Simulation summary

Q: What does HSE06 hybrid DFT give for CrSn2O4(PO4)2 (P-1, #2)?
A: The calculated least direct gap is 3.61 eV and the calculated band gap with spin-orbit coupling is 3.61 eV.

Q: What does r2SCAN+rVV10 give for the KSc3O5(31-3) surface (C2/m, #12)?
A: The surface energy is 0.8 J/m².